Computed values

Calculations on B1 Ga1 In2 Sb4 (space group Pm) with DFT-PBEsol yield a density of states N(E) averaged over approximately E_F ± 0.4 eV of 0.165 states/eV per atom and a ΔE_mix vs. P3m1 InBSb2 and P3m1 InGaSb2 of 1.382 meV atom⁻¹. With DFT-r2SCAN, we obtain for Fe26 Ir1 (space group Fm-3m) a density of states N(E) averaged over approximately E_F ± 0.4 eV of 0.854 states/eV per atom, a spin polarization around the Fermi energy of -58.96 % and a largest local spin magnetic moment μ_spin of 2.679 Bohr magnetons. Calculations on Fe4 In1 Ti1 (space group F-43m) with DFT-r2SCAN (remark: doubtful) yield a density of states N(E) averaged over approximately E_F ± 0.4 eV of 0.763 states/eV per atom, a spin polarization around the Fermi energy of -32.35 % and a largest local spin magnetic moment μ_spin of 2.432 Bohr magnetons. Calculations on W substituting for Hf in HfMoGe (space group P31m) (1 in 9) with DFT-PBEsol yield a density of states N(E) averaged over approximately E_F ± 0.4 eV of 0.816 states/eV per atom. Calculations on Al-site In in Al1 Au1 Lu1 (space group P31m) (1 of 9 replaced) with DFT-r2SCAN yield a density of states N(E) averaged over approximately E_F ± 0.4 eV of 0.452 states/eV per atom. Calculations on Ga-site Pb (site 3 of 5) in Ga5 Rh3 (space group P-1) (1 of 20 replaced) with DFT-PBEsol yield a density of states N(E) averaged over approximately E_F ± 0.4 eV of 0.328 states/eV per atom. Calculations on Mg3ScPt12 (space group P4/mmm) with DFT-HSE06 yield a density of states N(E) averaged over approximately E_F ± 0.4 eV of 0.613 states/eV per atom. Calculations on TaWMoSe6 (space group Cm) with HSE12 yield a density of states N(E) averaged over approximately E_F ± 0.4 eV of 0.228 states/eV per atom. Calculations on tetragonal diplatinum silicide with TM yield a density of states N(E) averaged over approximately E_F ± 0.4 eV of 0.278 states/eV per atom. Calculations on Ni1 Pd2 Rh7 (space group C2) with DFT-HSE06 (remark: doubtful: the cell isn't fully relaxed) yield a density of states N(E) averaged over approximately E_F ± 0.4 eV of 0.592 states/eV per atom, a spin polarization around the Fermi energy of -51.58 %, a largest local spin magnetic moment μ_spin of 1.488 Bohr magnetons and a ΔE_mix vs. Immm Rh4Pd and Immm Ni4Pd of -55.61 meV atom⁻¹. With DFT-PBEsol, we obtain for Zr-site Ti (site 2 of 3) in N2 Zr5 (space group P-1) (1 of 20 replaced) a density of states N(E) averaged over approximately E_F ± 0.4 eV of 0.710 states/eV per atom. Calculations on Ca3 Ge2 Ni7 (space group R-3m) with DFT-r2SCAN yield a density of states N(E) averaged over approximately E_F ± 0.4 eV of 0.568 states/eV per atom, a G_H of 52.77 GPa, a Young's modulus (Voigt–Reuss–Hill average) of 135.6 GPa, an elastic tensor component C11 of 166.4 GPa, an elastic tensor component C12 of 60.40 GPa and an elastic tensor component C13 of 72.12 GPa. With N12, we obtain for ordered Sn0.5Ge0.1875Si0.3125 (space group Pm) a density of states N(E) averaged over approximately E_F ± 0.4 eV of 0.114 states/eV per atom. With r²SCAN+SOC, we obtain for a neutral La-site vacancy (next to 12 Cu, 1 La and 3 Zn) in Cu8 La3 Zn1 (space group P3m1) (simulation box of 36 atoms) a density of states N(E) averaged over approximately E_F ± 0.4 eV of 0.529 states/eV per atom. Calculations on In-site Nb in Ni3Sn-type Ti3In (1 of 6 replaced) with vdW-DF yield a density of states N(E) averaged over approximately E_F ± 0.4 eV of 1.279 states/eV per atom. With SG4, we obtain for Ag-site Li in Ag1 Nb6 Pt1 (space group Pm-3) (1 of 4 replaced) a density of states N(E) averaged over approximately E_F ± 0.4 eV of 1.017 states/eV per atom. With optB88-vdW, we obtain for a neutral Ga-site vacancy (4-fold site) in Ga2 La1 Ni1 Ru1 (space group P4/nmm) (simulation box of 30 atoms) a density of states N(E) averaged over approximately E_F ± 0.4 eV of 0.663 states/eV per atom. Calculations on neutral C at an interstitial site in Ag1 Ga1 Sc2 (space group Fm-3m) (simulation box of 32 atoms) with DFT-HSE06 yield a density of states N(E) averaged over approximately E_F ± 0.4 eV of 0.452 states/eV per atom. Calculations on N-site C (site 2 of 2) in N3 Sc4 Zn1 (space group P63/mmc) (5.56% C doping) with DFT-HSE06 yield a density of states N(E) averaged over approximately E_F ± 0.4 eV of 0.288 states/eV per atom. With DFT-r2SCAN, we obtain for Au-site Ag (next to 1 Au, 4 Bi, 4 Cu and 1 Sn) in Au2 Bi1 Cu2 Sn1 (space group I4mm) (1 of 10 replaced) a density of states N(E) averaged over approximately E_F ± 0.4 eV of 0.335 states/eV per atom. Calculations on neutral interstitial N in Al1 As3 In4 N2 (space group P1) (simulation box of 30 atoms) with DFT-PBEsol yield a density of states N(E) averaged over approximately E_F ± 0.4 eV of 0.233 states/eV per atom. With HISS, we obtain for a neutral Al-site vacancy in Al1 Rh1 Ru1 Si1 (space group F-43m) (simulation box of 32 atoms) a density of states N(E) averaged over approximately E_F ± 0.4 eV of 0.096 states/eV per atom. With DFT-PBEsol, we obtain for Pu-site Hf in plutonium(III) hydride (space group P63/mmc) (1 of 6 replaced) (remark: not the ground state) a density of states N(E) averaged over approximately E_F ± 0.4 eV of 1.096 states/eV per atom, a spin polarization around the Fermi energy of 94.18 %, a net spin magnetisation per cell of 25.44 Bohr magnetons and a largest local spin magnetic moment μ_spin of 4.079 Bohr magnetons. Calculations on Cu-site Ag in Al3 Cu2 La1 (space group P6/mmm) (1 of 18 replaced) with r²SCAN-L yield a density of states N(E) averaged over approximately E_F ± 0.4 eV of 0.315 states/eV per atom.